Compound	Case	Method	Remark	Newly formed H-Al bond length in the product [angstrom]
amorphous Al$_{2}$O$_{3}$ surface with an OH density of 7.2 nm⁻²	reaction C4H12NOSi* + H2 → C4H13NOSi + H* at a full inhibitor layer of bis(dimethylamino)dimethylsilane (bound by SiMe2(NMe2)2 + H* → SiC4H12N* + C2H7N; 1.8 per nm²), 1.11 nm² of surface per supercell	r2SCAN+rVV10	one patch of a glass that a learned potential made; the slab has a lower form	1.64